Computed values

We ran RPBE on rescaled PBEsol geometries on the B step (close-packed, with a triangular microfacet) on the (111) surface of Co (Fm-3m) (unreconstructed, one layer high, from the vicinal (553) surface with terraces 9.2 Å wide) (remark: the same calculation in r2SCAN+rVV10 missed its lab check) and found that its ledge formation energy per edge repeat unit is 375 meV and its E_step per unit length is 149.2 meV/Å.